Computed values

interstitial O near the interface of Al2O3 on cation-terminated In0.5Ga0.5As(001), 0.7 Å into the In0.5Ga0.5As from interface 2, the lower cation-terminated (001) face of In0.5Ga0.5As against Al2O3, bonded to 1 As + 1 In at charge +2, bonded to 1 Al + 1 Ga + 1 In at charge -2 | HSE06 (remark: one site in one model; this method missed its lab check) | isotropic As-75 hyperfine coupling of the atom with the most spin (charge state +1): 48.4 MHz